Simulation summary

five-coordinate site of ScF3(100), reaction Sc* + 3 F* + pyridine(g) → Sc vacancy + ScF3(py)(g) (py = pyridine) at a top Sc atom (originally bonded to 5 F), cell area 1.62 nm²; ωB97M-V//r²SCAN+rVV10 (remark: not checked against measurements; the vacancy's form may be peculiar to r2SCAN+rVV10); overall energy of reaction per atom etched: 3.86 eV
adsorbate-free Cu(111) surface, ordered monolayer of the thiol C6H5F9S (R-SH → RS* + ½ H2, R = 1H,1H,2H,2H-perfluorohexyl), Γ = 2.6 molecules nm⁻², 1/cell; r²SCAN+rVV10 on rev-vdW-DF2 geometries (remark: not checked against measurements); work function of the bare surface: 4.97 eV
the gas-phase ion-pair formation e⁻ + MgEt(OH) → MgEt⁺ + OH⁻ + e⁻; ωB97M-V//ωB97X-D3(BJ) (remark: not checked against measurements); thermochemical threshold at 0 K: 9.41 eV
CH3C on CoSi2(110) with mixed Co/Si termination, A = 1.21 nm²; RPBE//rev-vdW-DF2 (remark: not checked against measurements); integral formation energy per adsorbate at 0.8 nm⁻², CH4(g)/H2(g) references: 2.20 eV; integral formation energy per adsorbate at 3.3 nm⁻², CH4(g)/H2(g) references: 2.44 eV; integral formation energy per adsorbate at 4.9 nm⁻², CH4(g)/H2(g) references: 2.52 eV; integral formation energy per adsorbate at 6.6 nm⁻², CH4(g)/H2(g) references: 2.60 eV
gas-phase dissociative electron attachment e⁻ + BMe2(NH2) → BMe2⁻ + NH2; ωB97M-V//ωB97X-D3(BJ) (remark: not checked against measurements); thermochemical threshold at 0 K: 5.82 eV
4H-carborundum, Mo at the Si position (MoSi), at the k site of Si, total magnetic moment 2 μ_B for q = 0 and 3 μ_B for q = -1; HSE06 + one-dimensional multiphonon theory (remark: the spin is unsure; depends on where the coupling is taken; such values missed their lab check badly, and real capture can be far faster); σn (direct multiphonon, 300 K, q = 0): 1.8e-15 cm²; σn (direct multiphonon, 150 K, q = 0): 2.6e-15 cm²; σn (direct multiphonon, 450 K, q = 0): 1.4e-15 cm²; electron capture coefficient Cn at 300 K by direct multiphonon capture, initial charge state 0: 3.5e-08 cm³/s; Eσ for electron capture near 300 K, initial charge state q = 0: -0.02 eV
gas-phase dissociation AlMe2(NSi2H6)⁺ → AlMe(NSi2H6)⁺ (rearranged) + CH3; ωB97M-V//ωB97X-D3(BJ) (remark: not checked against measurements); fragmentation energy at 0 K: 0.85 eV
adsorbate-free Ag(111) surface, ordered monolayer of the phosphonic acid C18H39O3P (R-PO(OH)2 → RPO3H* + ½ H2, R = octadecyl), Γ = 4.63 molecules nm⁻², 1/cell; optB88-vdW on rev-vdW-DF2 geometries (remark: not checked against measurements); per-molecule reaction energy ΔEr (from the uncoated surface and gaseous reactant, ΔEr < 0 favorable): -3.28 eV
bare tetragonal SrTiO3(001), TiO2-ended, etch step SF4(g) → F (on 1 Ti) + SF3 (on 1 O and 1 Ti) (SF4 breaking its S-F bond), 1.21 nm² cell; HSE06-D3(BJ)//r²SCAN+rVV10 (remark: not checked against measurements); reaction energy from the separated reactants to the product: -1.94 eV
adsorbed (CH3)2NNH2 on Hf/N-terminated HfN(100); rev-vdW-DF2 (remark: this method missed its lab check; the program warned about an electronic state); adsorption energy (negative values indicate binding): -1.43 eV; formation energy relative to CH4(g), NH3(g) and H2(g): 1.97 eV
Ge(100)-(2×1), with one OH and one H on each dimer, and every OH on the same side of the row, Cl atom (no bond to the surface; accepting 2 H bonds from O) of reacted SiMe3Cl (split into C3H9Si (on O) and Cl (with no bond to the surface)), coverage 0.78 per nm²; r²SCAN+rVV10 (remark: other products may be lower); minimum H-to-acceptor distance in H-bonds accepted from oxygen donors: 1.73 angstrom; vertical distance above the highest heavy atom of the adsorbate-free surface: -0.1 angstrom
amorphous Al2O3 with one added Mo atom, charge q = +4, EF − E_VBM = Eg/2, mean of the per-cell minimum-energy sites; DD-PBE0 on r²SCAN geometries (remark: not checked against measurements; a learned potential made the glass); solution energy (atomic Mo reference): -3.63 eV
[Ru(OH)4(H2O)2]- in aqueous media, doublet state, octahedral geometry; B3LYP-D4/C-PCM with no outer waters; shortest Ru–O(hydroxide) distance: 1.974 angstrom; length of the longest ruthenium–hydroxide bond: 2.051 angstrom; Ru–Ow bond distance: 2.202 angstrom
a shorted capacitor of wurtzite Al0.67Sc0.33N (0001) between Ir(110) electrodes, 8 cation planes thick, ordered alloy with zigzag chains of the rarer cation, fcc Ir strained to fit the film, abrupt single-domain model; r²SCAN+rVV10 (remark: not checked against measurements); zero-field surface-normal polarization of the local structure at mid-thickness (layered hexagonal P6₃/mmc phase taken as P = 0): 102.3 μC/cm²; D-field in the middle of the film: 100.4 μC/cm²; out-of-plane strain at the film centre with respect to bulk constrained to the same in-plane lattice: -0.3 %; average out-of-plane polar cation–anion displacement in the bulk: 0.50 angstrom
unsupported 4-cation-layer Hf0.5Zr0.5O2 (101) slab cleaved from the tetragonal P42/nmc phase, Miller indices referred to a 3.6 × 3.6 × 5.2 Å cell, alternating Hf and Zr planes, clean surface; HSE06 on r²SCAN+rVV10 geometries (remark: not checked against measurements; the k-mesh can miss a band edge); electron affinity Eea of the termination with the higher vacuum energy, using the bulk conduction band edge: 2.37 eV; E_vac − E_CBM(bulk) at the face with the lower vacuum level: 2.37 eV
otherwise H-covered GaN(0001), with one In atom in the nearest like top site that isn't bonded to the site, reaction CH3* + H* → CH4(g) (recombinative desorption) at two neighbouring top atoms (Ga-CH3 and Ga-H), H on three top atoms in four, 1.05 nm² cell; rev-vdW-DF2//r²SCAN+rVV10 (remark: not checked against measurements); ΔE to the non-interacting products (reaction energy): 1.92 eV; pre-desorption reaction energy (to adsorbed products): 1.73 eV; energy required to desorb the gaseous product: 0.19 eV
C–Ar pair (neutral atoms, isolated), lowest electronic state obtained, classical binary collision, repulsive part of the potential only, energy in the centre-of-mass frame; scalar-relativistic r²SCAN (remark: not checked against measurements); diffusion cross-section Q⁽¹⁾ at E = 100 eV: 2.07 Å²; diffusion cross-section Q⁽¹⁾ at E = 300 eV: 1.11 Å²; diffusion cross-section Q⁽¹⁾ at E = 1000 eV: 0.439 Å²; diffusion cross-section Q⁽¹⁾ at E = 3000 eV: 0.168 Å²
amorphous Al2O3 on amorphous InGaZnO4, O vacancy with added N (charge -1; 0.1 Å into the amorphous InGaZnO4 from the interface; nearest its centre are N at 0.0 Å, Al at 1.8 Å and Ga at 1.9 Å) in a stack; PBEsol on HSE06 geometries (remark: atoms' shifts narrowly missed their lab check; one small model of the interface; includes a wider rearrangement of the stack); defect-induced initial-state Al 2p core-level shift for one atom 1.8 Å from the defect center: -0.47 eV; defect-induced initial-state Ga 2p core-level shift for one atom 1.9 Å from the defect center: -0.34 eV; defect-induced initial-state In 3d core-level shift for one atom 2.1 Å from the defect center: -0.34 eV; defect-induced initial-state Al 2p core-level shift for one atom 2.6 Å from the defect center: 0.37 eV; defect-induced initial-state Al 2p core-level shift for one atom 2.7 Å from the defect center: 0.30 eV; defect-induced initial-state O 1s core-level shift for one atom 2.7 Å from the defect center: -0.28 eV
Mo(110) (clean surface), N,N-dimethylaniline adsorbed, supercell area of 1.12 nm²; transition-state theory on optB88-vdW//r²SCAN+rVV10 (remark: not checked against measurements); Ea(molecular desorption, 250 °C) in the Arrhenius rate law: 3.06 eV; log10 k_des (k_des in s⁻¹) for desorption of the intact molecule at 150 °C: -16.3; log10 k_des (k_des in s⁻¹) for desorption of the intact molecule at 250 °C: -9.3; log10 k_des (k_des in s⁻¹) for desorption of the intact molecule at 350 °C: -4.6; log10 k_des (k_des in s⁻¹) for desorption of the intact molecule at 450 °C: -1.2
homogeneous gas reaction Ti(CH3)Cl3 + SiH2 → Ti(SiH2Cl)(CH3)Cl2 (bond insertion); CCSD(T)//ωB97X-D3(BJ) (remark: the same calculation in ωB97M-V missed its lab check on transition metals' reaction enthalpies); molar reaction enthalpy ΔrH at T = 298 K: -122.1 kJ mol⁻¹
gaseous Hf(EtCp), name: (ethylcyclopentadienyl)hafnium; ωB97M-V//ωB97X-D3(BJ) (remark: a ground state's spin is unsure); contribution of hafnium 5d atomic orbitals to the molecular orbital holding the excess electron in the relaxed anion: 78 %; contribution of carbon 2p atomic orbitals to the molecular orbital holding the excess electron in the relaxed anion: 16 %; fraction of the relaxed anion's excess-electron orbital outside the occupied free-atom shells: 4 %; RMS radius of the excess-electron orbital in the relaxed anion: 1.9 angstrom
amorphous In-Zn oxide (In:Zn = 1:3), O atom (of a hydroxyl; neighbours Zn at 1.96 Å (which has 4 O), Zn at 2.10 Å (5 O), Zn at 2.13 Å (4 O); H at 0.981 Å; 0.98 Å from the defect) at interstitial H (charge +1; as a hydroxyl; nearest metals Zn at 2.5 Å, Zn at 2.5 Å, Zn at 2.6 Å, Zn at 2.6 Å and Zn at 2.6 Å), 1 eV broadening, energy scale calibrated to ZnO's measured peak; r²SCAN with a full core hole (remark: such values missed their lab check; a learned potential made the glass; includes a lasting rearrangement of the glass); O K-edge absorption onset at a cross section of 0.25 Mb: 533.65 eV; intensity-weighted mean energy of the O K-edge absorption (528–548 eV): 539.47 eV; energy of the 1st of 2 peaks in the oxygen K-edge X-ray absorption spectrum: 535.9 eV; O K-edge NEXAFS peak energy (2nd peak out of 2): 544.0 eV
Ru(PF2)(PF3)2* fragmentation step giving Ru(PF3)2* + PF2* on an Ru(0001) slab; rev-vdW-DF2 (remark: this method missed its lab check); transition-state energy relative to the adsorbed reactant: 0.69 eV
Ga-P bond breaking by HF2⁻(aq) in GaP modeled as a Ga(OH)2(H2O)-PH2 cluster, 3 extra explicit H2O, [etchant] = 1 M, incoming ligand coordinates to the metal first; ωB97M-V/C-PCM//B3LYP-D4 (remark: this method missed its lab check; in ωB97M-V/SMD it lies below a neighboring minimum, so is no barrier from that side; includes the metal's uptake of water; the metal may hold too few waters); ΔG(TS3, Ga–P cleavage) vs. separated reactants at 25 °C: -16.5 kJ mol⁻¹
the gas-phase protolysis Ir(CH2CHCH2)(CO)3 + CH3OH → Ir(CH3O)(CO)3 + CH3CHCH2; ωB97M-V//ωB97X-D3(BJ) (remark: this method missed its lab check on transition metals' reaction enthalpies); molar reaction enthalpy ΔrH at T = 298 K: 35.4 kJ mol⁻¹; reaction Gibbs energy ΔrG at 100 °C and 1 bar: 24.0 kJ mol⁻¹; reaction Gibbs energy ΔrG at 200 °C and 1 bar: 21.0 kJ mol⁻¹; reaction Gibbs energy ΔrG at 300 °C and 1 bar: 18.2 kJ mol⁻¹; reaction Gibbs energy ΔrG at 400 °C and 1 bar: 15.5 kJ mol⁻¹
SiGe (F-43m) with Al on 0.926% of the Si sites (2.2×10²⁰ cm⁻³), ordered alloy, periodic array of neutral dopants, at the undoped r2SCAN lattice, no spin-orbit coupling; TASK on r²SCAN geometries (remark: not checked against measurements); Fermi level position below the valence band maximum of the undoped host at the same hole concentration with a jellium background: 0.153 eV
PdAsSe (space group P213), r2SCAN structure; HSE06; resistivity–mean free path product, constant-λ approximation: 18.5 ×10⁻¹⁶ Ω m²
a-InGaZnO (In:Ga:Zn = 10:1:1), O atom (bonded to 5 In; to 4 In without the defect; 2.43 Å from the defect) at an O vacancy (charge +2; the missing O was bonded to 3 In; nearest metals In at 1.7 Å, In at 2.3 Å, In at 2.4 Å, In at 3.1 Å and In at 3.3 Å); r2SCAN (remark: such values missed their lab check; a learned potential made the glass; includes a lasting rearrangement of the glass); C_Q(¹⁷O): -1.43 MHz; quadrupolar asymmetry parameter ηQ: 0.76
SiH3CH3(ads) → SiH2CH3(ads) + H(ads) on Si-terminated TaSi2(10-12); harmonic transition-state theory on RPBE//rev-vdW-DF2 (remark: a reactant or product has no intact minimum); log10(k_rev/s⁻¹) at 300 °C, per site at unit coverages: 8.3
FeF(CO)2⁻ formation by electron attachment to gas-phase FeF2(CO)2 with loss of a neutral fluorine atom; PBE0-D3(BJ)//ωB97X-D3(BJ) (remark: not checked against measurements); thermochemical threshold at 0 K: 2.47 eV
InI⁻ formation by electron attachment to gas-phase InOI with loss of a neutral oxygen atom; r²SCAN-D4//ωB97X-D3(BJ) (remark: not checked against measurements); thermochemical threshold at 0 K: 1.76 eV
a-In-Ga-O (cation ratio In:Ga = 1:2), O atom (neighbours Ga at 1.86 Å (which has 4 O), Ga at 1.88 Å (5 O), In at 2.14 Å (5 O); 2.71 Å from the defect) at an O vacancy (charge +1; the missing O was bonded to 2 In and 1 Ga; nearest metals Ga at 1.7 Å, In at 2.0 Å, In at 2.3 Å, Ga at 3.4 Å and Ga at 3.4 Å); LAK on r²SCAN geometries (remark: not checked against measurements; a learned potential made the glass; this form is never the stable one in HSE06); ¹⁷O a_iso: -57.2 MHz; principal value of A(¹⁷O) with the smallest magnitude: -49.5 MHz; intermediate-magnitude ¹⁷O A-tensor principal component: -49.7 MHz; largest-magnitude principal value of the ¹⁷O hyperfine tensor: -72.3 MHz